crystal & symmetry & system & functional & remark & result \\
\hline
monoclinic ordered Sc0.125Al0.875N & Cm, no. 8 & platinum dopant on a scandium site (PtSc), chemically ordered alloy, elemental reservoirs (Δμi = 0 for all species) & rev-vdW-DF2 with HSE06 band edges & not checked against measurements & defect formation energy with EF halfway between the VBM and CBM 7.53 eV; energetically most favorable charge state, Fermi level halfway between VBM and CBM 0.00 e \\
a single P adatom on monolayer 1T-SnS2 & - & - & r2SCAN+rVV10 & - & minimum adatom–S distance at the TS of the lowest-barrier hop 2.01 Å; perpendicular height at the transition state for the most favourable hop, referenced to the clean surface's highest atom 1.60 Å; net atomic charge from Bader analysis at the saddle of the easiest hop 0.51 e; adatom spin moment magnitude (Hirshfeld) at the lowest-barrier hopping saddle point 0.60 Bohr magnetons \\
α-quartz SiO2 & P3221 & Cd on Si's site, charge +1, spin 3/2, about C1 symmetry, nucleus: Si with 4 O at 1.59 to 1.67 Å, 4.01 Å from the atom with the most spin & HSE06 & a lower, rearranged state exists; the isotropic part lacks core polarization & Si-29 contact hyperfine constant 12.5 MHz; anisotropic part b of the silicon-29 hyperfine interaction (where A∥ = a + 2b) -0.37 MHz \\
slab of hexagonal wurtzite Zn0.67Mg0.33O(0001) in contact on both sides with the (0001) surface of short-circuited titanium electrodes & - & single-domain film of 8 cation layers, zigzag-chain ordering of the minority cation, hcp Ti coherently strained to the film & HSE06 band edges on the r2SCAN+rVV10 line-up & this method missed its lab check; an electrode reconstructed; an interface reacted; a band edge is near the Fermi level in r2SCAN+rVV10, so carriers may spill into the film & electron Schottky barrier height with polarization pointing away from the interface -0.10 eV; n-type Schottky barrier with polarisation pointing towards the interface 0.16 eV; φBp at the interface where P points from the electrode into the film 3.55 eV; hole barrier Φh at the interface with positive bound polarization charge 3.29 eV \\
Ru(C2H5)Cp(CO)2* → Ru(CH3CH)Cp(CO)2* + H* on Ru(0001) precovered with 3.1 C2H5 per nm² & - & surface cell area 1.59 nm² & rev-vdW-DF2 & this method missed its lab check on clean surfaces' barriers; the barrier may be too high, as the path starts above the reactants' lowest state; any barrier to entering the layer is left out & apparent activation barrier, referenced to the gas-phase reactant -1.98 eV \\
IrCl3 on the (111) surface of iridium precovered with 11.6 aluminum atoms per nm² & - & surface cell area 1.03 nm² & rev-vdW-DF2 & an adsorbed state may be short-lived; it may split as it lands; the search may have missed a lower arrangement of the layer & shortest adsorbate-to-substrate Ir–Al bond distance 2.45 Å; shortest adsorbate-to-substrate Cl–Al bond distance 2.28 Å; longest Ir–Cl bond in the adsorbed species 2.39 Å \\
single V adatom on 4H-SiC(0001), with one H on each top Si atom & - & - & transition-state theory on PBEsol with r2SCAN+rVV10's prefactor & the same calculation in r2SCAN+rVV10 missed its lab check on barriers & k_hop per path along the easiest direction (T = 25 °C) 7.3e+06 s⁻¹; k_hop per path along the easiest direction (T = 100 °C) 1.1e+08 s⁻¹; k_hop per path along the easiest direction (T = 250 °C) 2.6e+09 s⁻¹; k_hop per path along the easiest direction (T = 400 °C) 1.5e+10 s⁻¹ \\
gaseous InMe2(iPr-amd) & - & name: (N,N'-diisopropylacetamidinato)dimethylindium & G0W0@ωB97X-D3(BJ)//ωB97X-D3(BJ) & - & binding energy of occupied level 1, counted from the highest, with levels of like energy grouped 7.7 eV \\
cubic Al & Fm-3m, no. 225 & rhodium atoms randomly occupying aluminum lattice sites, 12.0 defects per 100 lattice sites & r2SCAN on PBEsol geometries & - & Fermi-level DOS per atom 0.34 states/(eV atom) \\
orthorhombic Ni2Si & Pnma, no. 62 & cobalt impurity atoms dissolved, rich limits from the elemental reference phases or the onset of spontaneous vacancy formation, neglecting secondary compound phases & optB86b-vdW on r2SCAN geometries & not checked against measurements & Q_int (equilibrium, Ni-rich, from the most stable site) 3.49 eV; Q_int (equilibrium, Si-rich, from the most stable site) 4.29 eV \\
AbA–BcB–CaC–BcB–CaC–BcB-stacked 6-layer MoS2 slab & - & stacking sequence read from the bottom up, capital letters denote anions & r2SCAN+rVV10 & - & separation of the closest atomic planes of layers 1 and 2 (numbered bottom to top) 3.105 Å; separation of the closest atomic planes of layers 2 and 3 (numbered bottom to top) 3.095 Å; separation of the closest atomic planes of layers 3 and 4 (numbered bottom to top) 3.093 Å; separation of the closest atomic planes of layers 4 and 5 (numbered bottom to top) 3.095 Å; separation of the closest atomic planes of layers 5 and 6 (numbered bottom to top) 3.106 Å \\
neutral Si–O bond hydrolysis in Si(OH)2F–OSi(OH)3 (SiO2 cluster model) in water & - & neat H₂O, associative path, 4 added explicit H₂O & PBE0-D3(BJ)/SMD//B3LYP-D4 & this method missed its lab check & relative Gibbs energy of the pre-reactive complex (25 °C, separated reactants as zero) -4.2 kJ mol⁻¹; Gibbs free energy of the first transition state (Si-O bond formation) relative to the separated reactants at 25 °C 35.7 kJ mol⁻¹; ΔG of the first intermediate (adduct) vs. separated reactants at 25 °C 31.3 kJ mol⁻¹; relative Gibbs energy of TS2 (hydrogen transfer, 25 °C, separated reactants as zero) 39.0 kJ mol⁻¹; relative free energy at 25 °C of the adduct formed as the second intermediate, with the sum of the isolated reactants set to zero 38.0 kJ mol⁻¹; Gibbs free energy of TS3 (H transfer) relative to the separated reactants at 25 °C 47.7 kJ mol⁻¹ \\
excess carbon atom in a-Ta4N5 & - & one cell, lowest-energy site, Ta neighbor distances 2.09, 2.16, 2.16, 2.19, 2.19, 2.23 Å & r²SCAN & a most stable site has a host atom moved to another place, and a lower one may have been missed; a learned potential made the glass & Bader charge QB of carbon -1.85 e; approximate partial atomic volume of carbon 5.4 Å^3; largest shift in a host atom's position (one nitrogen atom) 2.97 Å \\
wurtzite AlN & P63mc & Mg on Al's site next to interstitial H, net spin 0 μB at charge 0 and 1 μB at charge -1, in a metastable form at charge -1 & DD-r2SCAN & one charge is never the lowest (negative U) & (0/-1) charge transition level above the VBM 5.63 eV; (0/-1) charge transition level below the CBM 1.02 eV \\
a regular N atom near the interface of Si4O5N2 on Si(001) & - & 0.1 Å into the amorphous Si4O5N2 from interface 2, total charge +1, reaction: H in a bond of the channel → H on the interface's N & r2SCAN + transition-state theory with a kT/h prefactor & one path at one site in one model; the reactants have a lower arrangement; not checked against measurements & log10 of the ZPE-corrected forward rate constant in s⁻¹ at 125 °C -3.0; log10 of the ZPE-corrected forward rate constant in s⁻¹ at 400 °C 3.7 \\
amorphous In-Zn oxide (In:Zn = 2:1) & - & O atom (bonded to 3 In and 1 Zn at 1.99 to 2.23 Å), defect-free, quenched sample 6 & r²SCAN & such values missed their lab check; a learned potential made the glass & C_Q (e²qQ/h) of ¹⁷O 3.61 MHz; electric field gradient asymmetry parameter 0.66 \\
gaseous ClCO & - & name: chloroformyl radical & binary-encounter-Bethe (BEB) theory on G0W0 levels//ωB97X-D3(BJ) & not checked against measurements & total electron-impact ionization cross section at 12 eV 0.0878 Å²; total electron-impact ionization cross section at 15 eV 0.542 Å²; total electron-impact ionization cross section at 20 eV 1.74 Å²; total electron-impact ionization cross section at 30 eV 3.77 Å²; total electron-impact ionization cross section at 50 eV 5.63 Å²; total electron-impact ionization cross section at 70 eV 6.15 Å² \\
reaction Rh(acac)(cod)* → Rh(cod)* + acac* on Rh(211) precovered with 7.9 NH per nm² & - & 1.78 nm² cell, acac: acetylacetonate, cod: 1,5-cyclooctadiene & rev-vdW-DF2 & this method missed its lab check on clean surfaces' barriers & intrinsic activation energy of the surface step, from the adsorbed reactant 0.98 eV \\
perovskite-type BaTiO3 containing 2 K on Ba sites and 2 Nb on Ti sites per 8 formula units & - & SG Cm, 1 SQS, stress = 0, pseudocubic a ≤ b ≤ c & PBEsol & not checked against measurements; the cell is polar, so this may be a frozen ferroelectric's response; includes local shifts around the defects & ionic polarisation (point-charge model, formal valences) 19.7 μC/cm² \\
amorphous ternary oxide containing indium and zinc in a mole ratio of 5 to 1 & - & mean spectrum of 8 random O atoms, no defects, quench #4, broadening = 1 eV, energy calibrated to expt. ZnO peak & r2SCAN with half a core hole & such values missed their lab check; a learned potential made the glass & E_onset (O K-edge, σ = 0.25 Mb) 531.22 eV; absorption-weighted mean photon energy ⟨E⟩ at the O K edge from 528 to 548 eV 538.25 eV; O K-edge XAS peak position (1st of 2 peaks) 533.4 eV; E_peak (O K-edge XAS, 2nd of 2 peaks) 538.4 eV \\
amorphous In-Ga-Zn oxide (In:Ga:Zn = 1:1:2) & - & Zn atom (bonded to 4 O; 2.52 Å from the defect) at interstitial H (charge -1; as a hydroxyl; nearest metals Zn at 2.5 Å, Ga at 2.5 Å, Zn at 2.6 Å, Ga at 2.7 Å and Zn at 2.8 Å) & r²SCAN & such values missed their lab check; a learned potential made the glass; metals trap two of the electrons, and in HSE06 such forms are almost never as stable as charge +1; includes a lasting rearrangement of the glass & C_Q(⁶⁷Zn) 12.1 MHz; electric field gradient asymmetry parameter 0.49 \\
hydroxylated anatase TiO2(001), with 4.7 terminal OH per nm² & - & Ti atom (in C3H9O3Ti; bonded to 3 O, and to 2 O of the surface) of the adsorbed product of the step O-H* + Ti(OMe)4 → O-Ti(OMe)3* + MeOH, coverage 0.78 per nm² & PBEsol ΔSCF on r2SCAN+rVV10 geometries & not checked against measurements; the real surface's full reconstruction is left out; the product may have lower forms; less sure for a transition metal in a compound & core-level Ti 2p3/2 binding-energy shift (relative to Ti bonded to 4 O in gaseous Ti(OMe)4) 0.35 eV \\
TiN(001)/a-SiO2/TiN(001) MIM structure with 1.7 added oxygen atoms per nm² & - & O atom (bonded to 1 Si at 1.62 Å and 1 La at 2.20 Å with an angle of 149°; bonded to the added La; 3.7 Å into the amorphous SiO2 from the electrode's outer plane) at La on Si's site (2.9 Å into the amorphous SiO2 from the electrode's outer plane) in a stack & PBEsol ΔSCF on r2SCAN geometries & atoms' shifts narrowly missed their lab check; one small model of the interface; atoms move off their sites & O 1s chemical shift relative to the same atom in the absence of the defect -1.89 eV; initial-state component of the O 1s CLS vs. the same atom in the defect-free cell -1.15 eV; final-state component of the O 1s CLS vs. the same atom in the defect-free cell -0.74 eV \\
cubic ordered In0.25Al0.75As & P-43m, no. 215 & iridium dopant on an indium site (IrIn), chemically ordered alloy & r2SCAN with HSE06 band edges & such peaks were too low in GaN & peak emission energy Eem for hole capture at charge -1 (if radiative) 1.01 eV \\